zinc-blende GaP (space group F-43m), Pt on Ga's site, charge -2, spin 1/2, about Cs symmetry, nucleus: P with 3 Ga at 2.31 to 2.32 Å and 1 Pt at 2.33 Å, 2.33 Å from the atom with the most spin by DD-PBE0 on HSE06 geometries (remark: the isotropic part lacks core polarization) → A_iso(³¹P) -13.7 MHz, ³¹P dipolar HFC A_dip (A∥ = A_iso + 2A_dip) 5.09 MHz